Task: estimate the LDA result for Zr8AsP3 (I4mm) (remark: doubtful: it includes the strain energy of another functional's geometry).
Answer: formation energy referenced to the P4/nmm phases of Zr2As and Zr2P 3.972 meV atom⁻¹